DFT results

amorphous InGaZnO4 (cooled at 3 K/ps), Ga atom (bonded to 4 O at 1.82 to 1.90 Å), defect-free, quenched sample 2; DFT-r2SCAN (remark: such values missed their lab check; a learned potential made the glass; the sign means little, as η is near 1); gallium-71 quadrupolar coupling C_Q: -17.2 MHz; EFG asymmetry parameter η: 0.99